GaAs, V_As, charge -1 by r²SCAN (remark: the vacancy's electrons may be shared out unevenly) -> Bader charge on a single Ga atom at 2.0 Å from the defect centre 0.47 e, Ga Bader charge (mean of 3 atoms, 2.1 Å from defect centre) 0.46 e, As Bader charge (mean of 4 atoms, 3.7 Å from defect centre) -0.65 e, As Bader charge (mean of 8 atoms, 4.0 Å from defect centre) -0.67 e, Ga Bader charge (mean of 4 atoms, 4.8 Å from defect centre) 0.65 e
monoclinic HfO2 (P21/c), Au on Hf's site, charge -2, spin 1/2, about C1 symmetry, nucleus: O with 2 Hf at 1.99 to 2.06 Å and 1 Au at 2.08 Å, 2.08 Å from the atom with the most spin by HSE -> l = 1 component of the spin population in the atom's PAW sphere 0.092 electrons
AlCp adsorbed on Al-terminated θ-CuAl2(001) precovered with 10.9 Al per nm², 1.46 nm² cell by rev-vdW-DF2 -> net atoms-in-molecules (AIM) charge of the adsorbate -0.28 e, adsorption-induced work function shift Δφ -0.37 eV, top harmonic vibrational frequency of the adsorbed species 3136 cm⁻¹
isolated neutral Ag–Au atom pair, lowest electronic state found, relative to the separate atoms by scalar-relativistic r2SCAN (remark: not checked against measurements) -> V(r = 0.9 Å) 464.8 eV, V(r = 1 Å) 294.6 eV, V(r = 1.1 Å) 189.9 eV, V(r = 1.2 Å) 123.6 eV, V(r = 1.3 Å) 79.98 eV, V(r = 1.4 Å) 51.54 eV